crystal; symmetry; functional; result
tetragonal Hf₃TaMn₂Au₁₈; I4mm; DFT (r2SCAN); "DOS within ~0.4 eV of E_F 0.726 states/eV per atom; spin polarization near E_F -6.75 %; highest spin moment of any atom 4.580 μ_B; mixing energy relative to Hf₂MnAu₉ and Ta₂MnAu₉ in the P4/mmm structure -0.534 meV/atom"
tetragonal Ca₂SnBi₄; I4/mmm; r2SCAN+D3(BJ)+SOC; DOS within ~0.4 eV of E_F 0.468 states/eV per atom